We ran RPBE//PBE0-D3(BJ) on the gas-phase reaction Ru(MeCp)2 → Ru(MeCp) + MeCp (remark: not checked against measurements) and found that its reaction enthalpy at 298 K is 487.6 kJ/mol.

We ran transition-state theory on r²SCAN+rVV10 with PBEsol's prefactor on a single Cu adatom at an Ru-substituted A-type step of Cu(111), with every second edge atom replaced by Ru (remark: this method missed its lab check on barriers; the added element's arrangement is assumed) and found that its rate per path of hopping on the terrace (25 °C) is 4.3e+10 s⁻¹ and its rate per path of hopping on the terrace (100 °C) is 9.3e+10 s⁻¹.

When a Pca2_1 ZrO2 (011) slab in vacuum (8 cation layers) (polar c direction, ε∥ = -3% (biaxial), each 36 Å² cell carrying 1 extra OH⁻ on its positive surface and 1 extra H⁺ on its negative surface) is calculated with r²SCAN+rVV10 (remark: not checked against measurements; it may have no barrier to the lower form; only metastable), the polar displacement in the film's middle as a share of the bulk's (along the bulk's direction) is 78 %, the polar displacement of the cations relative to the anions in the film's middle (in-plane magnitude) is 0.104 Å and the polar displacement of the cations relative to the anions in the film's middle (toward the positive face) is 0.223 Å.

We ran r2SCAN on aluminum diffusion via vacancies in molybdenum monocarbide (space group #187) (replacing carbon, with a carbon-site vacancy as its partner) (remark: this method missed its lab check; an upper bound) and found that its activation energy of diffusion at a fixed vacancy concentration is 2.07 eV.

When the reaction N-H* + Hf(MeCp)2Me(OMe) → N-Hf(MeCp)2Me* + MeOH (Hf(MeCp)2Me(OMe) = methoxo(methyl)bis(methylcyclopentadienyl)hafnium) on a-Si3N4 with an areal density of 4.3 per nm² for NH2 and 4.3 per nm² for NH (1.16 nm² of surface per supercell) is calculated with HSE06-D3(BJ)//r²SCAN+rVV10 (remark: r2SCAN+rVV10 missed its lab check on barriers; its edge-sharing tetrahedra may be unusually reactive; one patch of a glass that a learned potential made; the slab has a lower form), the activation barrier (from the adsorbed state) is 0.95 eV and the transition-state energy (relative to the separated reactants) is -0.25 eV.

When the Ru_{i} defect in B-tantalum pentoxide is calculated with DD-RSH-CAM (remark: a lower state may be missing; less sure for a partly filled d or f shell; a charge may not be stable; this method missed its lab check), the transition level above valence band (+2/+1) is 4.89 eV, the transition level below conduction band (+2/+1) is 0.76 eV, the transition level above valence band (+1/0) is 4.91 eV and the transition level below conduction band (+1/0) is 0.74 eV.

We ran rev-vdW-DF2 on Si2H6* → SiH3SiH2* + H* on Mo(110) already carrying 10.7 × 10¹⁴ Si adatoms/cm² (slab area 1.12 × 10⁻¹⁴ cm² per cell) and found that its Si-H distance in the transition state (breaking bond) is 1.62 Å, its magnitude of the transition state's imaginary frequency (rigid slab) is 135 cm-1, its net Bader charge on the adsorbate in the transition state is -0.10 e and its zero-point correction to the forward barrier is -0.06 eV.

When F_i defect in amorphous In-Ga-Zn oxide, cation ratio In:Ga:Zn = 4:1:1 (mean over 3 sites with 3 In around the defect's anion, Fermi level at the conduction band minimum, against ½F2) is calculated with HSE06 (remark: a learned potential made the glass; not checked against measurements), the formation energy (charge -1) is -2.81 eV.

When the gas-phase dissociative electron attachment e⁻ + SiF2(NEt2) → SiF2⁻ + NEt2 is calculated with CCSD(T)//ωB97X-D3(BJ) (remark: not checked against measurements), the thermochemical threshold energy at 0 K is 1.78 eV.

When the F_{C} defect in cubic diamond (carbon) (charge state -1, 2 unpaired electrons, free-carrier scattering neglected, defect concentration 1 × 10²⁰ cm⁻³) is calculated with PBEsol (partly with r²SCAN force constants) + T-matrix and Boltzmann transport (remark: the same calculation in r2SCAN missed its lab check on dopants that give free carriers; leaves out scattering by the defect's spin or reorientation; from a small supercell, whose images affect the defect strongly), the mean phonon-defect scattering rate (4 THz) is 0.69 ns⁻¹, the mean phonon-defect scattering rate (6 THz) is 8.1 ns⁻¹, the mean phonon-defect scattering rate (8 THz) is 250 ns⁻¹, the mean phonon-defect scattering rate (12 THz) is 150 ns⁻¹, the mean phonon-defect scattering rate (16 THz) is 130 ns⁻¹ and the mean phonon-defect scattering rate (24 THz) is 120 ns⁻¹.

We ran r²SCAN-D4//ωB97X-D3(BJ) on the gas-phase dissociative electron attachment e⁻ + AcOMe → OAc + CH3⁻ (parent molecule: methyl acetate) (remark: not checked against measurements) and found that its thermochemical threshold energy at 0 K is 3.32 eV.

We ran ωB97M-V without VV10//ωB97X-D3(BJ) on gaseous SO3 (name: sulfur trioxide) and found that its dipole moment is 0.00 D.

When trisilylamine adsorbed on fluorinated β-Ga2O3(010), with 2.9 terminal F and 8.7 bridging F per nm² (coverage 0.73 per nm², reacted: split into Si3NH8F (with F from the surface, on Ga) and H (on Ga), 1 Si-H bond opened) is calculated with r²SCAN+rVV10 (remark: not checked against measurements; the surface is metastable, as it has a lower form; other products may be lower), the reactive adsorption energy from the gas (negative if exothermic) is -1.79 eV.

When an O atom (bonded to 4 Zn; 2.82 Å from the defect) at an O vacancy (charge 0; the missing O was bonded to 1 In and 3 Zn; nearest metals Zn at 1.5 Å, Zn at 1.7 Å, Zn at 1.7 Å, Zn at 2.7 Å and In at 3.0 Å) in a-InZnO (In:Zn = 1:1) is calculated with LAK on r²SCAN geometries (remark: such values missed their lab check; a learned potential made the glass; it may ionize in a larger cell; includes a lasting rearrangement of the glass), the quadrupole coupling C_Q of ¹⁷O is -1.93 MHz.

When the gas-phase insertion transition state [Al(CH3)2Cl···SiH2]‡ leading to Al(SiH2Cl)(CH3)2 (step 2 of the 2-step singlet mechanism) is calculated with ωB97X-D3(BJ), the magnitude of the imaginary frequency is 45 cm-1 and the total Hirshfeld charge on the first reactant's atoms is -0.01 e.

We ran PBE0-D3(BJ) on the gas-phase reaction NbCl4(hmds) → NbCl4 + hmds (hmds: bis(trimethylsilyl)amido) and found that its Nb-N distance to the leaving ligand in the reactant is 1.891 Å, its total Wiberg-Mayer bond order to the leaving ligand is 1.30, its relaxed force constant of the bond that breaks is 366 N/m, its Bader charge on the leaving ligand in the reactant is -0.25 e and its electronic dissociation energy to unrelaxed fragments is 477 kJ/mol.

We ran ωB97M-V/SMD//B3LYP-D4 on the aqueous Si(OH)2-Si + H2O reaction (Si–Si cleavage, (100)-like edge of the H-capped Si10 cage) (direct mechanism in pure water, no adduct, 3 extra explicit H2O) (remark: this method missed its lab check) and found that its Gibbs energy barrier at 25 °C (largest rise from the reactants or any minimum reached first) is 66.1 kJ/mol and its log10 of the Eyring rate per bond in s⁻¹ (25 °C, in pure water) is 1.2.

When gaseous BO(OH) (name: hydroxooxoboron) is calculated with binary-encounter-Bethe (BEB) theory on Hartree-Fock orbitals with an ωB97M-V threshold (remark: not checked against measurements), the total electron-impact ionization cross section at 15 eV is 0.221 Å², the total electron-impact ionization cross section at 20 eV is 0.928 Å², the total electron-impact ionization cross section at 30 eV is 2.34 Å², the total electron-impact ionization cross section at 50 eV is 3.78 Å², the total electron-impact ionization cross section at 70 eV is 4.31 Å² and the total electron-impact ionization cross section at 100 eV is 4.47 Å².

We ran B2GP-PLYP-D3(BJ)//ωB97X-D3(BJ) on gas-phase negative ion formation via e⁻ + RuF3Cl → RuF3 + Cl⁻ (remark: not checked against measurements; a ground state's spin is unsure) and found that its thermochemical threshold energy at 0 K is -1.10 eV.

When a rutile TiO2 supercell (16 formula units) containing 1 oxygen vacancy and 1 Sr substituting for Ti (lowest-energy arrangement identified, zero stress, space group Cm (No. 8)) is calculated with DD-PBE0 on r²SCAN+rVV10 geometries (remark: not checked against measurements; the rutile cell is partly reconstructed; the rutile cell can't hold a distortion that may lower it), the computed band gap is 3.4 eV.

We ran PBEsol ΔSCF on r²SCAN+rVV10 geometries on a C atom (in CO; bonded to O, and to Ru of the surface; one of 2 alike) of the adsorbed product of the step Co(C5H5)(CO)* → Co(C5H5)* + CO* (earlier: CoCp(CO)2 dissociates at its bond to CO) on uncovered (0001) face of ruthenium (surface coverage 0.99 nm⁻²) (remark: its lab check passed, but had no case like this; not fully relaxed in its magnetic state; may be in another magnetic state; the product may have lower forms) and found that its core-level C 1s binding energy (from the Fermi level, calibrated to one measured line) is 285.68 eV.

We ran transition-state theory on r²SCAN+rVV10 (no better than guessing on published processes) on the initial uptake of Mo(C6H6)2 after the inhibitor bis(dimethylamino)dimethylsilane (100 Pa; a full layer wherever it stays) on adsorbate-free TiN(100) paired with non-crystalline Al2O3 bearing 7.2 OH per square nanometre (P_prec = 10 Pa) (remark: this method missed its lab check on sticking probabilities; first steps on ideal surfaces, not a film's selectivity; one patch of a glass that a learned potential made; the slab has a lower form; this approach missed its lab check on selectivity; uptake on TiN(100) is rough) and found that its log10 of the uptake rate on TiN(100) over that on Al2O3 (150 °C) is 6.8.

We ran PBEsol on r²SCAN+rVV10 geometries on perovskite-type BaTiO3 co-doped on the Ti sublattice with 1 Ga and 1 Nb per 8 formula units (minimum-energy configuration among those sampled, fully optimized, Cm symmetry, a ≤ b ≤ c in pseudocubic notation) (remark: not checked against measurements) and found that its mean Born effective charge of Ba along a is 2.79 e, its mean Born effective charge of Ba along b is 2.79 e, its mean Born effective charge of Ba along c is 2.83 e, its mean Born effective charge of Ti along a is 6.28 e, its mean Born effective charge of Ti along b is 6.28 e and its mean Born effective charge of Ti along c is 6.03 e.

When one adsorbed Pt atom on the bare (110) surface of InP is calculated with rev-vdW-DF2 (remark: the same calculation in r2SCAN+rVV10 missed its lab check on metal adatoms; the adatom is metastable, as it's lower once it enters or rearranges the surface), the adsorption energy from the free atom (negative if bound) is -5.035 eV.